Ir(100) with adsorbed IrF$_5$ | rev-vdW-DF2 | shortest bond from adsorbate Ir to surface Ir: 2.85 Å | shortest F–Ir bond length between adsorbate and surface: 2.15 Å | longest iridium-fluorine bond length in the adsorbate: 2.01 Å